First-principles data

Within hybrid DFT (HSE06), tetragonal HgCu<sub>2</sub>SiS<sub>4</sub> (I-42m, No. 121) is found to have a calculated E<sub>gap</sub> of 1.65 eV.

BaSb2O4 (R-3m) was studied in GW (G₀W₀@r²SCAN), where its calculated E<sub>gap</sub> equals 3.15 eV.

Within RS-DDH, orthorhombic Cd<sub>3</sub>PbSe<sub>2</sub>Te<sub>2</sub> (Amm2, No. 38) is found to have a calculated E<sub>gap</sub> of 1.55 eV.

orthorhombic PtNa<sub>2</sub>Se<sub>2</sub> (Cmc2<sub>1</sub>, No. 36) was studied in hybrid DFT (HSE06), where its calculated E<sub>gap</sub> equals 1.82 eV.

Within hybrid DFT (HSE06), tetragonal BiLaO<sub>2</sub>Se (I4mm, No. 107) (at the lattice parameters of LaBiO<sub>2</sub>Te) is found to have a calculated E<sub>gap</sub> of 1.69 eV.

Within r²SCAN+rVV10, rhombohedral Ge<sub>2</sub>Te<sub>3</sub> (R-3m, No. 166) is found to have a calculated E<sub>gap</sub> of 0.00 eV.

Within HISS, trigonal ordered In<sub>1.5</sub>Al<sub>0.5</sub>AsBi (P3m1, No. 156) is found to have a calculated E<sub>gap</sub> of 0.00 eV.

Lu6Al2O (Fm-3m) was studied in HSE03, where its calculated E<sub>gap</sub> equals 0.00 eV.